Calculated properties

When Zn2Pt2SnO8 (space group Pnnm) is calculated with DFT (r2SCAN), the bulk modulus B0 is 189 GPa.
We ran DFT (r2SCAN) on Bi2S5SnSr (space group No. 156) and found that its bulk modulus B0 is 28 GPa.